At the DFT (r2SCAN) level, Y3Ir2Ge2 (space group Pbcm) shows a per-atom electron population of the occupied Y(4d) states of 2.0, an EF-referenced center of mass of the occupied Y 4d partial DOS of -2.58 eV, a per-atom electron population of the occupied Ir(5d) states of 8.1, an EF-referenced center of mass of the occupied Ir 5d partial DOS of -3.02 eV, a per-atom electron population of the occupied Ge(4s) states of 1.3 and an EF-referenced center of mass of the occupied Ge 4s partial DOS of -9.35 eV.
At the DFT (r2SCAN) level, CoNi2Pd6 (space group Fmmm) shows a resistivity–mean free path product along the worst axis of 9.48 ×10⁻¹⁶ Ω m² and a charge-current spin polarization Pj of 32 %.
According to DFT (r2SCAN), Sc2Au6Zn (space group P42/mnm) has a N(EF) with SOC of 0.36 per eV per atom.
At the DFT (r2SCAN) level, BaCaMg2Ni (space group P4/mmm) shows an imaginary part of the interband dielectric function at 3 eV of 8.4 and an imaginary part of the interband dielectric function at 5 eV of 3.5.
At the DFT (r2SCAN) level, Ni8Pd (space group I4/mmm) shows an imaginary part of the interband dielectric function at 3 eV of 9.6 and an imaginary part of the interband dielectric function at 5 eV of 4.6.
According to r2SCAN+rVV10, CsKGeSeS2 (space group C2/m) has a me* (22° from c*) of 0.88 m_0, an electron effective mass along b of 0.99 m_0 and a [10−1]-direction electron mass of 2.3 m_0.
According to r2SCAN+rVV10, C6H7IO3 (space group P21) has a rigidity modulus of 7.2 GPa, a tensile modulus of 18.7 GPa, a Poisson ratio (ν) of 0.29, a ρ of 2.36 g/cc, a bulk modulus of 14.3 GPa and an elastic anisotropy (universal index) of 3.2.
At the r2SCAN+rVV10 level, C2H10Ga2Ge4N2O12 (space group P-1) shows a nitrogen electric field gradient (Vzz) of 2.47 ×10²¹ V/m², a η of the EFG at N of 0.69, a magnitude of the N quadrupole coupling constant of 1.22 MHz, a position of the highest-frequency peak in the nitrogen NQR spectrum of 1.13 MHz, a gallium electric field gradient (Vzz) of -3.26 ×10²¹ V/m² and a η of the EFG at Ga of 0.42.